Calculated properties

Formula	Symmetry	Theory	Remark	Result
Sn₃SrF₈	P4mm, No. 99	r2SCAN meta-GGA	-	ion-clamped dielectric constant (r²SCAN) 3.56
Mg2Os(CN)6	Immm	r2SCAN, of the electrons alone, at long wavelengths	-	birefringence δ 0.076; refractive index 1.518
SnIrLu	P-62m, No. 189	r2SCAN+rVV10	-	E_f -0.9 eV atom⁻¹
PdZrRb₂As₂	P4₂/nmc, No. 137	PBEsol, harmonic	-	lowest Γ-point optical phonon frequency (PBEsol, negative if imaginary) 20 1/cm; GGA-PBEsol frequency of the top Gamma-point phonon excluding the LO shift 237 1/cm; minimum phonon wavenumber over wave vectors that double the unit cell (DFT-PBEsol, negative when imaginary) 13 1/cm; PBEsol frequency of the most unstable phonon mode (negative, or 0 if no mode is unstable) 0 1/cm; PBEsol highest phonon frequency ω_max 241 1/cm; average phonon frequency (PBEsol) 122 1/cm
ordered Sr₀.₅Ca₀.₅SiP₂	I-4, No. 82	r2SCAN+rVV10	-	density 2.90 g/cc; energy above the lowest-energy combination of other phases 32 meV atom⁻¹; E_coh 4.31 eV atom⁻¹
NbZr₂Sb	I-42m, No. 121	r2SCAN meta-GGA	-	E_f -0.4 eV atom⁻¹
CaP (calcium monophosphide)	P-62m, No. 189	r2SCAN meta-GGA	-	largest principal effective mass of holes 0.68 m_e; vertical energy spacing from the valence band edge to the next band below 0.00 eV; minimum energy separation to the next conduction band for states near the CBM 0.26 eV; smallest energy separation to the next band among states near the valence band maximum 0.00 eV; larger of the average electron and hole effective masses 0.54 m_e
Hg2GeSe4	I-4	r2SCAN+rVV10	without LO-TO splitting	highest optical phonon frequency at Γ 279 1/cm